Relaxed structures from a DFT study of a Si vacancy near the interface of Al2O3 on Si(001)

They can include metastable forms and reference structures, such as a clean host or a free molecule. Learned potentials proposed many of the starting structures, and made any amorphous part.

A periodic cell (Al54H4O93Si103, charge -2), relaxed in r2SCAN:
254
Lattice="10.8885 0 0 0 10.8885 0 0.0498 0.3116 31.9149" pbc="T T T"
O 1.501 4.212 0.011
O 4.077 7.057 0.111
Si 6.045 10.41 0.524
Si 8.408 2.547 0.586
Si 0.284 5.252 0.55
Si 5.146 5.885 0.556
Si 10.739 0.404 0.713
Si 2.604 3.155 0.71
Si 3.077 8.201 0.747
Si 7.774 8.742 0.658
Si 6.853 6.938 1.85
Si 6.948 1.295 1.901
Si 9.628 4.114 1.92
Si 1.432 6.888 1.864
Si 9.542 9.656 1.908
Si 1.473 1.521 1.983
Si 4.154 4.299 2.001
Si 4.338 9.657 2.007
Si 5.574 2.809 3.173
Si 8.256 5.557 3.183
Si 0.077 8.268 3.197
Si 2.882 0.129 3.269
Si 8.324 0.114 3.428
Si 0.069 2.809 3.393
Si 2.75 5.558 3.388
Si 5.583 8.245 3.372
Si 4.204 1.537 4.619
Si 6.924 4.179 4.574
Si 9.609 6.904 4.596
Si 1.435 9.642 4.573
Si 4.154 6.924 4.678
Si 6.932 9.612 4.71
Si 9.734 1.43 4.832
Si 1.473 4.104 4.787
Si 5.518 0.129 5.973
Si 8.273 2.849 6.016
Si 0.076 5.549 6.011
Si 5.532 5.539 5.956
Si 2.793 8.321 5.966
Si 8.281 8.258 6.022
Si 0.331 0.107 6.185
Si 2.805 2.636 6.18
Si 4.146 4.213 7.303
Si 1.41 6.982 7.344
Si 6.826 6.956 7.335
Si 9.635 9.668 7.321
Si 3.913 9.902 7.295
Si 6.848 1.522 7.355
Si 9.665 4.153 7.404
Si 2.129 0.804 7.988
Si 5.374 8.429 8.621
Si 8.252 0.16 8.675
Si 0.231 2.678 8.714
Si 5.463 2.897 8.705
Si 2.776 5.588 8.665
Si 8.226 5.583 8.701
Si 0.056 8.352 8.722
Si 3.878 1.531 9.791
Si 1.388 9.921 9.866
Si 1.363 4.261 10.03
Si 6.823 4.267 10.048
Si 4.09 7.015 10.02
Si 9.536 7.021 10.03
Si 6.804 9.726 9.991
Si 9.559 1.554 10.086
Si 5.37 0.261 11.207
Si 2.735 2.89 11.343
Si 2.685 8.444 11.273
Si 10.887 0.153 11.434
Si 8.138 2.898 11.42
Si 5.496 5.673 11.398
Si 10.895 5.665 11.352
Si 8.157 8.372 11.397
Si 4.136 9.743 12.594
Si 6.732 1.519 12.747
Si 4.129 4.228 12.659
Si 9.508 4.329 12.689
Si 1.351 7.039 12.698
Si 1.373 1.556 12.76
Si 6.869 7.008 12.821
Si 9.479 9.723 12.818
Si 2.781 5.597 13.941
Si 2.822 0.141 14.021
Si 10.818 2.977 14.027
Si 5.48 8.475 14.045
Si 5.414 2.909 14.133
Si 10.839 8.322 14.138
Si 8.079 0.194 14.211
Si 8.239 5.61 14.208
Si 4.114 7.023 15.222
Si 1.418 4.248 15.319
Si 1.407 9.713 15.345
Si 4.071 1.509 15.53
Si 9.452 1.692 15.479
Si 6.791 4.231 15.522
Si 9.57 6.978 15.667
Si 6.728 9.718 15.677
Si 0.431 0.655 16.375
Si 2.131 2.333 16.529
Si 5.648 5.951 16.616
Si 2.641 8.173 16.598
Si 0.495 5.84 16.735
Si 7.927 2.758 17.02
Si 7.937 8.136 17.002
Si 5.561 0.457 17.064
O 1.549 7.048 17.173
O 6.809 6.945 17.291
O 6.938 1.408 17.506
H 4.842 5.43 17.741
H 0.15 0.389 17.822
O 3.564 8.742 17.793
O 2.158 2.387 18.208
O 0.419 5.063 18.192
O 8.472 8.779 18.391
O 8.266 3.353 18.47
O 5.178 0.391 18.726
Al 1.587 0.873 19.239
Al 1.049 3.643 19.217
O 1.474 10.047 19.286
Al 7 0.904 19.379
Al 3.709 8.285 19.443
O 8.764 0.622 19.599
O 2.49 4.684 19.587
O 5.409 7.628 19.612
O 0.331 2.073 19.687
Al 1.145 6.065 19.718
O 5.415 4.702 19.823
O 7.91 5.623 19.856
Al 8.627 9.651 19.924
Al 6.248 6.168 20.017
O 2.232 7.488 20.006
Al 7.614 3.783 20.127
O 10.674 7.223 20.083
O 6.567 2.3 20.317
Al 0.84 8.794 20.348
O 6.891 10.186 20.331
Al 4.42 0.226 20.397
O 2.873 1.07 20.481
Al 9.818 1.61 20.62
Al 3.895 4.434 20.562
O 0.265 4.696 20.561
Al 9.11 6.641 20.694
O 4.261 9.419 20.696
O 10.149 9.635 20.81
Al 6.003 8.733 20.965
O 8.065 8.114 21.086
O 9.058 3.144 21.159
O 4.122 3.044 21.627
O 6.106 6.606 21.784
O 5.203 0.739 21.924
O 10.595 0.939 22.045
Al 2.797 1.908 22.041
O 3.402 5.5 21.998
Al 5.839 2.503 22.06
O 6.918 4.057 22.058
Al 10.429 4.44 22.129
O 1.365 9.217 22.113
O 9.077 5.699 22.229
O 1.51 3.118 22.367
Al 10.629 10.041 22.516
Al 4.651 6.464 22.747
O 6.2 9.138 22.737
O 7.36 1.667 22.9
Al 8.2 8.442 22.887
Al 6.655 10.932 22.898
Al 8.317 3.12 22.964
Al 2.17 4.643 22.968
O 0.715 5.604 23.053
Al 7.216 5.577 23.093
O 9.989 8.3 23.184
O 2.169 0.899 23.328
O 3.975 7.959 23.264
O 8.34 10.214 23.255
O 10.062 3.177 23.441
Al 2.421 8.768 23.405
Al 0.422 1.818 23.504
O 5.295 2.729 23.975
O 5.479 5.571 23.991
Al 10.898 6.984 23.95
O 7.644 7.151 23.962
O 10.744 10.819 24.245
O 7.947 4.347 24.308
Al 4.978 9.176 24.279
O 2.993 4.112 24.413
O 5.731 10.828 24.5
O 1.461 7.838 24.573
Al 4.748 4.202 24.709
O 3.2 9.762 24.714
Al 9.127 10.488 24.84
Al 2.142 0.448 25.087
Al 5.078 1.423 25.099
O 1.042 2.063 25.291
O 10.248 6.142 25.358
Al 8.871 5.043 25.599
O 3.446 1.572 25.709
Al 7.397 7.672 25.656
O 5.705 8.287 25.654
O 8.544 9.049 25.701
Al 2.316 3.167 25.862
O 8.554 0.62 26.181
Al 1.997 8.429 26.201
O 7.721 6.083 26.448
O 1.437 10.214 26.439
O 4.484 4.335 26.489
O 1.853 4.922 26.511
O 5.881 2.016 26.574
O 9.873 4.201 26.818
O 3.468 7.43 26.773
Al 0.287 5.722 26.916
Al 3.379 5.692 27.078
Al 7.362 1.371 27.193
O 0.796 7.504 27.173
Al 5.188 8.1 27.432
Al 8.227 9.743 27.37
Al 4.727 2.858 27.694
O 7.26 8.268 27.679
O 2.731 2.897 27.756
Al 0.423 10.836 27.773
Al 9.688 2.96 28.018
O 9.936 9.705 27.951
O 7.972 2.637 28.204
Al 7.625 6.566 28.181
O 7.058 10.877 28.216
O 5.66 6.529 28.272
O 10.623 1.493 28.352
O 4.703 9.419 28.397
O 9.449 6.861 28.533
Al 10.643 8.115 28.477
O 0.537 5.206 28.679
O 4.438 1.342 28.78
O 3.321 5.269 28.862
O 1.823 10.914 28.94
Al 2.707 1.526 28.963
O 5.612 3.768 28.963
Al 1.915 4.178 28.962
Al 5.47 10.746 29.153
O 7.976 5.205 29.304
Al 5.01 5.391 29.439
Al 7.29 3.624 29.571
Al 9.834 5.389 29.644
O 9.936 3.5 29.695
O 1.651 2.656 29.919
O 0.585 8.575 29.856
Al 10.853 2.046 30.228
Al 1.43 9.912 30.398
O 5.753 10.926 30.857
O 0.43 0.396 31.045
O 5.561 5.524 31.042
O 7.582 3.146 31.181
O 10.343 5.982 31.183
H 8.243 8.696 31.178
H 3.458 2.845 31.529
O 2.643 9.536 31.505
O 9.823 1.95 31.884

A periodic cell (Al54H4O93Si103, charge -1, net moment 1 μB), relaxed in r2SCAN:
254
Lattice="10.8885 0 0 0 10.8885 0 0.0498 0.3116 31.9149" pbc="T T T"
O 1.479 4.304 0.063
O 4.067 7.144 0.126
Si 6.049 10.475 0.53
Si 8.402 2.619 0.576
Si 0.261 5.35 0.556
Si 5.132 5.967 0.558
Si 10.739 0.484 0.716
Si 2.595 3.268 0.746
Si 3.076 8.304 0.742
Si 7.785 8.815 0.693
Si 6.92 1.383 1.894
Si 9.592 4.211 1.901
Si 1.414 7.025 1.85
Si 6.834 7.019 1.869
Si 9.544 9.755 1.941
Si 1.473 1.606 1.987
Si 4.132 4.426 2.047
Si 4.344 9.733 2.026
Si 5.548 2.894 3.183
Si 8.239 5.642 3.193
Si 0.089 8.383 3.241
Si 2.882 0.213 3.272
Si 8.282 0.202 3.422
Si 0.047 2.914 3.355
Si 2.747 5.767 3.39
Si 5.579 8.328 3.407
Si 4.193 1.594 4.637
Si 6.888 4.27 4.569
Si 9.595 7.009 4.596
Si 1.477 9.75 4.635
Si 1.413 4.317 4.678
Si 6.93 9.689 4.741
Si 9.666 1.559 4.775
Si 4.141 7.092 4.78
Si 5.54 0.209 6.019
Si 2.798 2.939 5.996
Si 8.228 2.943 6.005
Si 5.519 5.614 5.976
Si 0.06 5.683 6.02
Si 0.21 0.211 6.111
Si 8.296 8.334 6.059
Si 2.817 8.517 6.153
Si 4.183 4.252 7.342
Si 6.87 1.585 7.37
Si 9.578 4.297 7.357
Si 1.436 7.048 7.393
Si 6.877 6.958 7.352
Si 9.673 9.715 7.388
Si 1.623 1.571 7.527
Si 4.183 9.948 7.573
Si 8.235 0.164 8.692
Si 5.288 2.695 8.721
Si 0.034 2.88 8.696
Si 2.788 5.598 8.684
Si 8.181 5.578 8.748
Si 5.493 8.327 8.707
Si 0.15 8.432 8.793
Si 3.436 0.861 9.372
Si 6.744 4.128 10.001
Si 1.394 4.228 10.027
Si 9.584 7.006 10.034
Si 6.868 9.665 10.043
Si 9.574 1.496 10.098
Si 4.121 6.948 10.076
Si 1.571 9.867 10.085
Si 5.318 0.132 11.178
Si 2.678 2.602 11.168
Si 8.11 2.819 11.403
Si 5.488 5.537 11.403
Si 10.897 5.592 11.368
Si 2.708 8.283 11.417
Si 8.192 8.286 11.443
Si 10.895 10.969 11.476
Si 4.088 4.004 12.534
Si 4.156 9.643 12.648
Si 6.701 1.409 12.71
Si 9.484 4.251 12.674
Si 1.358 1.484 12.782
Si 1.35 6.894 12.769
Si 6.86 6.904 12.819
Si 9.487 9.64 12.853
Si 2.78 5.397 13.906
Si 10.794 2.909 14.028
Si 2.817 10.948 14.033
Si 5.39 2.8 14.098
Si 5.492 8.364 14.079
Si 8.233 5.527 14.21
Si 10.846 8.231 14.169
Si 8.056 10.993 14.212
Si 4.102 6.872 15.183
Si 1.401 4.146 15.332
Si 1.411 9.63 15.359
Si 4.061 1.426 15.533
Si 9.436 1.609 15.472
Si 6.768 4.136 15.485
Si 9.557 6.892 15.678
Si 6.72 9.632 15.698
Si 0.407 0.562 16.389
Si 2.116 2.238 16.538
Si 5.642 5.85 16.608
Si 2.647 8.064 16.572
Si 0.488 5.758 16.738
Si 7.907 2.689 17.006
Si 7.928 8.052 17.018
Si 5.552 0.386 17.076
O 1.541 6.968 17.164
O 6.8 6.853 17.276
O 6.93 1.338 17.501
H 4.843 5.322 17.732
O 3.594 8.631 17.746
H 0.1 0.3 17.828
O 2.173 2.319 18.209
O 0.412 4.993 18.193
O 8.232 3.323 18.44
O 8.466 8.703 18.399
O 5.16 0.343 18.727
Al 1.066 3.595 19.224
Al 1.603 0.829 19.262
O 1.519 10 19.267
Al 7 0.865 19.386
Al 3.723 8.249 19.421
O 8.765 0.589 19.591
O 2.511 4.643 19.563
O 5.429 7.608 19.584
O 0.334 2.028 19.674
Al 1.161 6.023 19.713
O 5.438 4.675 19.821
O 7.922 5.601 19.844
Al 8.632 9.615 19.918
Al 6.261 6.15 20.001
O 2.247 7.449 19.988
Al 7.602 3.761 20.112
O 10.69 7.183 20.073
O 6.565 2.269 20.311
Al 0.86 8.757 20.336
O 6.892 10.149 20.319
Al 4.42 11.072 20.41
O 2.878 1.035 20.501
Al 9.816 1.586 20.611
Al 3.91 4.408 20.554
O 0.303 4.654 20.572
Al 9.117 6.622 20.684
O 4.266 9.374 20.691
O 10.171 9.61 20.784
Al 6.01 8.693 20.968
O 9.053 3.121 21.137
O 8.082 8.096 21.085
O 4.133 3.022 21.622
O 6.106 6.611 21.765
O 5.206 0.714 21.926
O 10.606 0.917 22.03
O 3.41 5.481 21.985
Al 2.82 1.883 22.055
Al 5.846 2.484 22.057
O 6.923 4.044 22.052
Al 10.436 4.43 22.129
O 1.38 9.195 22.1
O 9.085 5.683 22.217
O 1.534 3.089 22.384
Al 10.646 10.022 22.499
Al 4.653 6.455 22.734
O 6.209 9.124 22.737
O 7.362 1.655 22.898
Al 8.211 8.433 22.883
Al 6.66 10.917 22.902
Al 8.321 3.109 22.953
Al 2.179 4.628 22.964
O 0.723 5.59 23.052
Al 7.225 5.566 23.088
O 10.001 8.293 23.17
O 2.184 0.865 23.331
O 3.982 7.95 23.263
O 8.346 10.204 23.252
O 10.068 3.158 23.422
Al 2.43 8.763 23.402
Al 0.431 1.799 23.495
Al 10.913 6.982 23.941
O 5.299 2.723 23.972
O 5.491 5.565 23.973
O 7.658 7.14 23.956
O 10.753 10.814 24.233
O 7.962 4.344 24.303
Al 4.986 9.164 24.28
O 3.002 4.125 24.421
O 5.732 10.82 24.502
O 1.469 7.837 24.57
Al 4.761 4.202 24.705
O 3.203 9.739 24.737
Al 9.139 10.482 24.832
Al 2.154 0.445 25.091
Al 5.088 1.419 25.101
O 1.051 2.06 25.284
O 10.26 6.155 25.354
Al 8.88 5.057 25.592
Al 7.413 7.677 25.648
O 3.455 1.572 25.705
O 5.723 8.286 25.653
O 8.569 9.044 25.701
Al 2.324 3.165 25.854
O 8.558 0.609 26.183
Al 2.019 8.451 26.188
O 1.444 10.233 26.443
O 4.51 4.351 26.486
O 1.866 4.924 26.54
O 7.736 6.097 26.451
O 5.89 2.022 26.574
O 9.887 4.225 26.813
O 3.486 7.448 26.769
Al 0.298 5.752 26.911
Al 3.406 5.711 27.066
Al 7.374 1.383 27.191
O 0.813 7.53 27.173
Al 5.207 8.123 27.433
Al 8.243 9.763 27.363
O 2.749 2.906 27.743
Al 4.748 2.881 27.693
O 7.267 8.296 27.68
Al 0.429 10.874 27.762
Al 9.695 2.995 28.015
O 9.952 9.736 27.957
O 7.981 2.663 28.191
Al 7.636 6.598 28.179
O 7.075 10.899 28.229
O 5.675 6.554 28.277
O 10.636 1.535 28.352
O 4.716 9.442 28.4
O 9.458 6.903 28.537
Al 10.665 8.147 28.48
O 0.537 5.24 28.68
O 4.453 1.371 28.793
O 3.337 5.291 28.849
Al 1.926 4.209 28.897
O 1.821 10.96 28.944
Al 2.723 1.56 28.967
O 5.623 3.797 28.97
Al 5.483 10.77 29.152
O 7.985 5.239 29.306
Al 5.019 5.42 29.44
Al 7.306 3.653 29.553
Al 9.84 5.432 29.638
O 9.933 3.537 29.696
O 1.672 2.712 29.916
O 0.599 8.611 29.871
Al 10.872 2.098 30.213
Al 1.426 9.966 30.396
O 5.758 10.956 30.865
O 0.423 0.455 31.055
O 5.534 5.585 31.057
O 7.571 3.183 31.173
O 10.331 6.051 31.177
H 8.265 8.756 31.223
O 2.658 9.648 31.507
H 3.475 2.983 31.573
O 9.826 2.026 31.902

A periodic cell (Al54H4O93Si103, charge -1, net moment 1 μB), relaxed in r2SCAN:
254
Lattice="10.8885 0 0 0 10.8885 0 0.0498 0.3116 31.9149" pbc="T T T"
O 1.436 4.3 0.056
O 4.015 7.143 0.123
Si 0.22 5.35 0.548
Si 5.988 10.475 0.517
Si 8.359 2.618 0.572
Si 5.084 5.973 0.563
Si 10.687 0.479 0.718
Si 2.556 3.274 0.748
Si 3.027 8.305 0.743
Si 7.725 8.818 0.693
Si 1.359 7.027 1.841
Si 6.837 1.395 1.863
Si 9.547 4.217 1.891
Si 6.774 7.032 1.886
Si 1.436 1.597 1.974
Si 4.294 9.731 2.029
Si 9.468 9.761 1.952
Si 4.078 4.443 2.061
Si 5.49 2.902 3.186
Si 8.189 5.644 3.186
Si 0.027 8.376 3.228
Si 2.834 0.208 3.275
Si 0.005 2.907 3.331
Si 8.148 0.199 3.405
Si 2.69 5.79 3.4
Si 5.512 8.334 3.429
Si 4.151 1.585 4.644
Si 6.833 4.286 4.57
Si 9.536 7.01 4.593
Si 1.423 9.729 4.617
Si 9.555 1.559 4.692
Si 1.37 4.309 4.662
Si 4.066 7.127 4.816
Si 6.814 9.71 4.793
Si 0.045 0.169 5.984
Si 2.749 2.918 5.984
Si 8.2 2.958 5.979
Si 5.459 5.63 5.979
Si 0.019 5.674 5.997
Si 8.216 8.333 6.045
Si 5.412 0.215 6.124
Si 2.759 8.573 6.217
Si 1.396 1.529 7.316
Si 6.891 1.569 7.344
Si 4.138 4.243 7.338
Si 9.544 4.305 7.349
Si 1.4 7.021 7.372
Si 6.787 7.003 7.369
Si 9.618 9.674 7.368
Si 3.971 10.104 7.815
Si 8.239 0.152 8.69
Si 0.018 2.868 8.675
Si 5.488 2.867 8.691
Si 2.781 5.606 8.681
Si 8.163 5.623 8.73
Si 0.063 8.34 8.766
Si 5.42 8.405 8.753
Si 4.149 1.206 9.682
Si 1.542 9.736 9.904
Si 1.434 4.183 10
Si 9.585 6.946 10.048
Si 9.599 1.478 10.085
Si 6.85 4.206 10.061
Si 4.133 6.936 10.089
Si 6.927 9.633 10.068
Si 2.781 2.626 11.166
Si 5.524 0.14 11.301
Si 8.186 2.822 11.422
Si 0.068 5.559 11.351
Si 5.527 5.564 11.432
Si 2.712 8.293 11.373
Si 0.095 10.934 11.38
Si 8.249 8.264 11.452
Si 4.145 4.03 12.566
Si 4.184 9.643 12.621
Si 1.424 1.45 12.723
Si 9.551 4.251 12.69
Si 6.827 1.438 12.8
Si 1.394 6.892 12.754
Si 6.904 6.92 12.843
Si 9.563 9.647 12.821
Si 2.823 5.41 13.919
Si 10.867 2.879 14.003
Si 2.866 10.947 14.018
Si 5.445 2.812 14.123
Si 5.518 8.379 14.073
Si 8.28 5.528 14.213
Si 10.89 8.226 14.152
Si 8.156 10.984 14.239
Si 4.149 6.88 15.191
Si 1.447 4.136 15.328
Si 1.46 9.623 15.342
Si 4.104 1.426 15.53
Si 9.514 1.605 15.487
Si 6.824 4.145 15.503
Si 9.598 6.901 15.675
Si 6.763 9.634 15.693
Si 0.478 0.552 16.394
Si 2.167 2.238 16.547
Si 5.685 5.854 16.615
Si 2.687 8.061 16.57
Si 0.522 5.753 16.728
Si 7.962 2.687 17.011
Si 7.963 8.055 17.017
Si 5.595 0.388 17.07
O 1.581 6.96 17.152
O 6.837 6.86 17.287
O 6.973 1.341 17.497
H 4.881 5.321 17.733
H 0.167 0.282 17.831
O 3.615 8.639 17.752
O 2.203 2.325 18.218
O 0.436 4.994 18.186
O 8.277 3.317 18.449
O 8.5 8.711 18.396
O 5.192 0.353 18.721
Al 1.081 3.596 19.222
Al 1.62 0.827 19.257
O 1.537 9.997 19.277
Al 7.023 0.868 19.384
Al 3.735 8.25 19.426
O 8.786 0.589 19.591
O 2.52 4.647 19.57
O 5.441 7.603 19.593
O 0.352 2.028 19.669
Al 1.173 6.023 19.715
O 5.443 4.675 19.82
O 7.934 5.596 19.846
Al 8.651 9.616 19.917
Al 6.273 6.144 20.011
O 2.26 7.448 19.992
Al 7.631 3.757 20.116
O 10.703 7.183 20.075
O 6.586 2.272 20.308
Al 0.874 8.755 20.342
O 6.912 10.15 20.314
Al 4.438 11.079 20.401
O 2.893 1.035 20.498
Al 9.836 1.585 20.611
Al 3.92 4.409 20.558
O 0.305 4.655 20.565
Al 9.131 6.618 20.686
O 4.284 9.382 20.684
O 10.183 9.608 20.788
Al 6.025 8.7 20.961
O 9.073 3.118 21.143
O 8.09 8.092 21.082
O 4.143 3.02 21.622
O 6.12 6.597 21.774
O 5.226 0.715 21.918
O 10.621 0.915 22.03
O 3.42 5.48 21.99
Al 2.824 1.885 22.051
Al 5.858 2.484 22.055
O 6.936 4.039 22.051
Al 10.447 4.423 22.126
O 1.388 9.193 22.105
O 9.096 5.679 22.219
O 1.537 3.093 22.375
Al 10.653 10.02 22.502
Al 4.663 6.453 22.739
O 6.216 9.123 22.733
O 7.373 1.653 22.903
Al 8.218 8.429 22.881
Al 6.67 10.916 22.901
Al 8.332 3.106 22.958
Al 2.185 4.628 22.963
O 0.73 5.589 23.051
Al 7.23 5.562 23.087
O 10.007 8.291 23.171
O 8.353 10.201 23.248
O 2.19 0.873 23.333
O 3.988 7.948 23.26
O 10.077 3.156 23.428
Al 2.435 8.757 23.407
Al 0.436 1.796 23.498
Al 10.915 6.978 23.941
O 5.302 2.72 23.971
O 5.494 5.56 23.98
O 7.664 7.137 23.954
O 10.754 10.812 24.235
O 7.966 4.34 24.303
Al 4.989 9.164 24.275
O 3.002 4.118 24.42
O 5.736 10.819 24.498
O 1.471 7.833 24.574
Al 4.76 4.196 24.706
O 3.207 9.741 24.733
Al 9.139 10.479 24.832
Al 2.159 0.444 25.093
Al 5.087 1.417 25.099
O 1.051 2.055 25.287
O 10.257 6.156 25.355
Al 8.877 5.058 25.591
Al 7.409 7.673 25.643
O 5.72 8.281 25.645
O 3.456 1.573 25.711
O 8.563 9.041 25.698
Al 2.319 3.166 25.856
O 8.554 0.603 26.183
Al 2.015 8.445 26.194
O 7.725 6.092 26.446
O 1.445 10.229 26.443
O 4.496 4.341 26.487
O 1.856 4.925 26.53
O 5.884 2.02 26.574
O 9.881 4.224 26.813
O 3.481 7.439 26.764
Al 0.291 5.75 26.913
Al 3.393 5.704 27.066
Al 7.367 1.377 27.188
O 0.811 7.527 27.179
Al 5.196 8.114 27.422
Al 8.234 9.758 27.36
O 2.727 2.904 27.748
Al 4.733 2.873 27.689
O 7.259 8.291 27.677
Al 0.418 10.871 27.755
Al 9.686 2.991 28.009
O 9.943 9.731 27.953
O 7.972 2.66 28.184
Al 7.623 6.592 28.172
O 7.063 10.894 28.226
O 10.623 1.53 28.347
O 5.664 6.549 28.276
O 4.697 9.438 28.375
O 9.45 6.89 28.519
Al 10.652 8.141 28.479
O 0.529 5.232 28.682
O 4.433 1.364 28.781
Al 1.915 4.201 28.912
O 3.324 5.286 28.851
O 1.797 10.954 28.95
Al 2.704 1.552 28.966
O 5.607 3.792 28.968
Al 5.461 10.762 29.135
O 7.968 5.237 29.301
Al 5.005 5.416 29.441
Al 7.291 3.649 29.54
Al 9.825 5.426 29.629
O 9.916 3.532 29.693
O 1.654 2.699 29.925
O 0.57 8.6 29.881
Al 10.849 2.091 30.214
Al 1.386 9.964 30.4
O 5.702 10.937 30.852
O 0.369 0.443 31.055
O 5.501 5.59 31.065
O 7.541 3.18 31.161
O 10.297 6.055 31.167
H 8.199 8.74 31.226
O 2.619 9.658 31.512
H 3.455 3.006 31.58
O 9.787 2.027 31.905
